DFT results

Calculations on Pd₂Bi [Cmc2₁] with MS-B86bl yield a DOS near E_F (about ±0.4 eV) of 0.363 states/eV per atom.